DFT results

Si_i in 4H-carborundum (space group P6_3mc, no. 186) (4H polytype, charge -1, spin 1/2, about C1 symmetry, nucleus: Si with 4 C at 1.83 to 1.90 Å, 2.76 Å from the atom with the most spin) was studied in DD-PBE0 on HSE06 geometries (remark: this charge is never the stable one), where its net spin within the atom's Voronoi cell equals 0.014 electrons. C on Si's site next to interstitial Co in diamond cubic Si (space group Fd-3m) (charge 0, spin 1/2, about C2v symmetry, nucleus: Co with 9 Si at 2.34 to 2.66 Å, part of the defect and with the most spin) was studied in PBEsol on HSE06 geometries, where its net spin within the atom's Voronoi cell equals 0.705 electrons.